Calculated properties

When the Ba2MgP2 (100) surface [Cmc2_1] (4.4 Å film) is calculated with HSE06, the electron affinity is 1.2 eV.
When the (100) surface of CuSn2GaO4 [C2/m] (16.9 Å film) is calculated with r2SCAN, the electron affinity is 3.3 eV.
When BaCuSe2 [P4/nmm] is calculated with rev-vdW-DF2 (remark: doubtful: it includes the strain energy of another functional's geometry), the formation energy is -1.2 eV per atom.
When TaVWMo [Cmmm] is calculated with PBEsol, the density of states within about 0.4 eV of the Fermi level is 0.779 states/eV per atom.
When the (001) surface of Pd2Al [Pnma] (11.7 Å film) is calculated with r²SCAN+rVV10, the work function is 4.5 eV.
When substitutional Hf on the Sc site in Sc2Pt5Ge [Pbam] (1 in 8) is calculated with PBEsol, the density of states within about 0.4 eV of the Fermi level is 0.553 states/eV per atom.
We ran PET-OMat-S (machine-learned potential) on Al11RhO18 [Cm] (close pair) and found that its interaction energy of the pair (negative for attraction) is 0.003 eV.
When the Au3Sn2Ge2 (110) surface [C2/m] (11.3 Å film) is calculated with r²SCAN+SOC, the work function is 4.5 eV.
When PbTi3O7 [P2_1/m] is calculated with MACE-MPA-0+D3(BJ) (machine-learned potential), the volume is 12 Å³ per atom.
When the Ta2Nb2C3 (11-20) surface [R-3m] (7.8 Å film) is calculated with PBEsol, the work function is 3.9 eV.
We ran HSE06 on the Sc3InN4 (001) surface [Pmmn] (12.7 Å film) and found that its calculated band gap is 0.7 eV.
We ran HSEsol on Co substituting for Si (site 6 of 9) in Sn2Si9C [P3m1] (1 in 27) and found that its density of states within about 0.4 eV of the Fermi level is 0.147 states/eV per atom.
When a neutral Ba-site vacancy in BaPtAl2 [Cmcm] (32-atom cell, from the pure elements) is calculated with r²SCAN+SOC, the formation energy is 2.4 eV.
When PbSn5SeS5 [P1] is calculated with PBE0-1/3 (remark: doubtful: it includes the strain energy of another functional's geometry), the energy of mixing from PbSn5Se6 and PbSn5S6 in the C2/m structure is 1.973 meV/atom.
We ran HISS on wolframite-type GaNbO4 and found that its calculated widest gap near the Fermi level is 5.654 eV and its calculated gap between filled and empty levels is 5.654 eV.
We ran PET-OMat-S (machine-learned potential) on the (11-20) surface of TiCuAl [P-6m2] (6.3 Å film) and found that its surface energy is 1.7 J/m².
We ran HSE06 on S substituting for O in CsRbSn2O3 [R-3m] (1 in 12) (remark: doubtful: it includes the strain energy of another functional's geometry) and found that its substitution energy is 1.8 eV.
When K2LiAlP2 [Ibam] is calculated with LDA, the volume is 22 Å³ per atom.
We ran r2SCAN on Mg2RhCoSb2 [C2/c] and found that its density of states within about 0.4 eV of the Fermi level is 0.439 states/eV per atom, its spin polarisation near the Fermi level is 4.44 % and its largest spin moment on one atom is 1.189 μB.
We ran LDA on a neutral O interstitial in MgZrGe2O7 [C2] (33-atom cell) and found that its net spin moment of the cell is 2 μB and its largest spin moment on one atom is 1.331 μB.
When a neutral Pt-site vacancy (site 1 of 3) in Pt5Sn [Cmmm] (36-atom cell) is calculated with HSE06, the density of states within about 0.4 eV of the Fermi level is 0.560 states/eV per atom.
When Sc3Pd2PtSn3 [P-6] is calculated with TM, the density of states within about 0.4 eV of the Fermi level is 0.395 states/eV per atom.
We ran PBEsol on Ti6Co5Ni3Zn2 [Pm] and found that its magnetic moment is 0.1 μB per atom.
When Ta substituting for Hf in Hf2Cr3Mn [R-3m] (1 in 8) is calculated with LAK, the density of states within about 0.4 eV of the Fermi level is 0.696 states/eV per atom.